{"formula": "orthorhombic CsUTiTe5", "sg": "Pmma", "case": "neutral V_{Te} defect (4-fold site), 32 atoms per supercell", "xc": "PBEsol", "density of states N(E) averaged over approximately EF ± 0.4 eV [states/eV per atom]": 0.981, "spin polarization near the Fermi level [%]": 63.12, "total magnetization of the cell [μB]": 8.485, "maximum local spin moment [μB]": 1.870}
{"formula": "orthorhombic SrCu2O3", "sg": "Cmmm", "case": "Mo_{Sr} defect, substitution level 1/6", "xc": "HSE06", "remark": "doubtful: it includes the strain energy of another functional's geometry", "substitution energy [eV]": 0.17}
{"formula": "orthorhombic AgTaSe3", "sg": "Cmcm", "xc": "PET-OMAD-S (machine-learned potential)", "E_form [eV/atom]": -0.53}
{"formula": "Cu2SiSe3", "sg": "Cmc21", "case": "(100) surface, 11.5 Å film", "xc": "r2SCAN+D4", "remark": "doubtful: it includes the strain energy of another functional's geometry", "γ_surf [J m⁻²]": 0.34}
{"formula": "ferroelectric RDP", "sg": "Fdd2", "case": "neutral V_{H} defect, pure-element reservoirs, 32-atom supercell", "xc": "HSE06", "remark": "doubtful: it includes the strain energy of another functional's geometry", "defect formation enthalpy ΔHf [eV]": 3.37}
{"formula": "CoFCl", "sg": "P21/m", "case": "sheet, 1 layer", "xc": "r²SCAN", "net spin moment [μB per atom]": 1.00}
{"formula": "Mn2Fe3Pt2Ni3", "sg": "P4mm", "xc": "PBEsol", "remark": "not the ground state", "elastic constant C13 [GPa]": 142.3, "elastic constant C33 [GPa]": 314.8, "elastic constant C44 [GPa]": 134.9, "maximum local spin moment [μB]": 2.731, "Poisson's ratio from the Hill-averaged bulk and shear moduli": 0.247, "longitudinal wave velocity of the polycrystalline aggregate [km s⁻¹]": 5.218}
{"formula": "NiSi2", "sg": "Fm-3m", "case": "Bi substituting for Ni, 1 in 16", "xc": "rVV10", "remark": "doubtful", "substitution energy [eV]": 5.56}
{"formula": "triclinic Ca2NiTe4O10Cl2", "sg": "P-1", "case": "Sb_{Te} defect (4-fold site), substitution level 1/8", "xc": "DD-RSH-CAM", "remark": "doubtful", "computed maximum gap around the Fermi energy [eV]": 2.463}
{"formula": "rhombohedral Au2SnSb2", "sg": "R-3m", "case": "(0001) surface plane, 8.0 Å slab", "xc": "HSE06", "density of states N(E) averaged over approximately EF ± 0.2 eV [states/eV per atom]": 0.731}
{"formula": "monoclinic ZrTiTe4", "sg": "P2/m", "xc": "r2SCAN+rVV10", "density of states N(E) averaged over approximately EF ± 0.4 eV [states/eV per atom]": 0.388}
{"formula": "monoclinic PdNiSn4", "sg": "P21/c", "case": "(0 1 0) surface plane, 3.5 Å slab", "xc": "r2SCAN+rVV10", "density of states N(E) averaged over approximately EF ± 0.2 eV [states/eV per atom]": 0.699}
{"formula": "tetragonal Fe3ZnAl4", "sg": "P4/mmm", "case": "neutral C_{i} defect, 32 atoms per supercell", "xc": "r²SCAN", "remark": "doubtful", "largest displacement magnitude among host-lattice atoms [angstrom]": 0.478}
{"formula": "tetragonal V2Pd9Bi", "sg": "P4/mmm", "case": "neutral Va_{Pd} defect (site 4 of 4), 24 atoms per supercell", "xc": "r²SCAN", "average nearest-neighbor outward relaxation at the defect site [angstrom]": -0.032, "largest displacement magnitude among host-lattice atoms [angstrom]": 0.176}
{"formula": "tetragonal Li4UO5", "sg": "I4/m", "case": "(1 1 0) surface plane, 14.2 Å slab", "xc": "PBEsol+SOC", "γ_surf [J m⁻²]": 0.54}
{"formula": "orthorhombic La2NiS", "sg": "Cmcm", "xc": "SevenNet-0 (machine-learned potential)", "E_form [eV/atom]": -1.16}